Computed values

* Rb$_2$OsTaO$_6$ in No. 74: DFT-r2SCAN maximum on-site magnetic moment 1.27 Bohr magnetons, magnetization 0.00 T, E(lowest non-FM order) − E(FM) -74 meV per magnetic atom
* MgFeGe in No. 62: DFT-PBE maximum on-site magnetic moment 1.85 Bohr magnetons, magnetization 0.00 T, spin polarization ratio at the Fermi energy (absolute value) 0.0 %, E(lowest non-FM order) − E(FM) -45 meV per magnetic atom
* Ta$_2$VRe in No. 123: DFT-r2SCAN maximum on-site magnetic moment 0.98 Bohr magnetons, magnetization 0.00 T, spin polarization ratio at the Fermi energy (absolute value) 0.0 %, E(lowest non-FM order) − E(FM) -19 meV per magnetic atom
* CdFe$_2$F$_6$ in No. 12: DFT-PBE maximum on-site magnetic moment 3.42 Bohr magnetons, magnetization 0.00 T, E(lowest non-FM order) − E(FM) -7 meV per magnetic atom